Q: What does HSE06 give for a (11-20)-oriented surface of Pt3Ni (R-3m) (slab thickness = 5.4 Å)?
A: The density of states within about 0.2 eV of the Fermi energy is 0.404 states/eV per atom, the electron spin polarization in an energy window around EF is -36.77 % and the max. atomic spin moment ms is 1.446 μB.

In the lab, CsBr (Pm-3m) shows an ionisation energy of 7.29 eV (photoelectric threshold).
Task: estimate the rMS-RPBEl result for a (10-10)-oriented surface of cesium bromide (CsBr) (P6_3/mmc) (slab thickness = 12.9 Å).
Answer: E_vac − E_VBM 4.70 eV

Task: estimate the r2SCAN result for a neutral C interstitial in VW2Si6 (C222) (36-atom cell).
Answer: displacement d_max of the most displaced host atom 0.257 Å

Q: What does PBEsol give for the Si_{N} defect in La4NS3Cl3 (P6_3mc) (1 out of 4)?
A: The M_tot per cell is 1 μB and the max. atomic spin moment ms is 0.341 μB.

Q: What does r2SCAN give for NaCuCd4In2S8 (Amm2)?
A: The threshold energy for strong absorption (10 per micrometer) is 2.402 eV, the reflectance R at λ = 589 nm is 20.63 %, the index of refraction at 589 nm is 2.612, the imaginary part of the refractive index at 589 nm is 0.341, the index of refraction at 193 nm is 2.342 and the imaginary part of the refractive index at 193 nm is 1.531.

Task: estimate the r2SCAN result for La2ZrScBiSb (Imm2).
Answer: mass per unit volume 7.035 g/cc, average nearest-neighbor distance 3.154 Å, mean bond length at the Sc site for 12-fold coordination 3.344 Å and mean bond length at the Zr site for 12-fold coordination 3.346 Å

Q: What does PBEsol give for the neutral Zn_{Co} defect in YCo2Zn10 (C2/m) (26-atom host supercell) (remark: doubtful: it relaxed to a cell whose proportions differ from the given one's by over 8%)?
A: The density of states within about 0.4 eV of the Fermi energy is 0.466 states/eV per atom, the electron spin polarization in an energy window around EF is -14.93 %, the M_tot per cell is 2.714 μB and the max. atomic spin moment ms is 1.176 μB.

Task: estimate the BEEF-vdW result for the (110) surface of PtSbAs (P21/c) (8.8 Å film) (remark: doubtful: it includes the strain energy of another functional's geometry).
Answer: surface energy per unit area 1.06 J/m²

Q: What does PBEsol+SOC give for Ni4Cu (C2/m)?
A: The density of states within about 0.4 eV of the Fermi energy is 1.441 states/eV per atom, the max. atomic spin moment ms is 0.576 μB and the largest absolute orbital contribution to an atom's magnetic moment is 0.043 μB.

Q: What does rMS-RPBEl give for the Ti_{Cr} defect (next to 8 Cr) in V3Cr4 (R-3) (1 out of 16)?
A: The density of states within about 0.4 eV of the Fermi energy is 1.045 states/eV per atom.

Q: What does HSE06 give for the neutral V_{Hf} defect in Hf2NbAl (P4/mmm) (32-atom host supercell)?
A: The density of states within about 0.4 eV of the Fermi energy is 0.786 states/eV per atom.

Task: estimate the HSE06 result for the Si_{As} defect (site 2 of 6) in In6GaPAs6 (Cm) (1 out of 18).
Answer: ΔE_sub 1.94 eV